{"formula": "TiInSeS", "sg": "R3m", "xc": "optB88-vdW", "density of states within about 0.2 eV of the Fermi energy [states/eV per atom]": 0.595, "average electron speed at the Fermi level [10⁵ m/s]": 3.759}
{"formula": "monoclinic Sb3AlN3As", "sg": "Pm, no. 6", "xc": "PBEsol", "density of states within about 0.2 eV of the Fermi energy [states/eV per atom]": 0.253}
{"formula": "hexagonal AlSb", "sg": "P6_3/mmc, no. 194", "xc": "HSE06", "remark": "doubtful", "density of states within about 0.2 eV of the Fermi energy [states/eV per atom]": 0.268}
{"formula": "orthorhombic MnB4", "sg": "Pnnm, no. 58", "xc": "PBEsol", "density of states within about 0.2 eV of the Fermi energy [states/eV per atom]": 0.184, "degree of spin polarisation around EF [%]": -14.81, "maximum atom-resolved spin moment [Bohr magnetons]": 0.536}
{"formula": "hexagonal Nb2ZnC", "sg": "P6_3/mmc, no. 194", "case": "(10-10)-plane biaxial strain: +2%", "xc": "WC", "density of states within about 0.2 eV of the Fermi energy [states/eV per atom]": 0.375, "strain energy Es [meV/atom]": 10.80, "mean in-plane stress (negative in compression) [GPa]": 5.815}
{"formula": "hexagonal Mn2N", "sg": "P6_3/mmc, no. 194", "xc": "HSE12s", "density of states within about 0.2 eV of the Fermi energy [states/eV per atom]": 0.318}
{"formula": "monoclinic MnRh2", "sg": "C2/m, no. 12", "xc": "LDA", "remark": "not the ground state", "density of states within about 0.2 eV of the Fermi energy [states/eV per atom]": 1.392, "degree of spin polarisation around EF [%]": 38.11, "maximum atom-resolved spin moment [Bohr magnetons]": 2.814}
{"formula": "tetragonal SrLa2Hg3", "sg": "P4/mmm, no. 123", "case": "shear strain of +4.5% between the [100] and [001] directions", "xc": "PBEsol+D3(BJ)", "density of states within about 0.2 eV of the Fermi energy [states/eV per atom]": 0.965, "strain energy Es [meV/atom]": 5.473, "shear component of the stress tensor [GPa]": 1.383}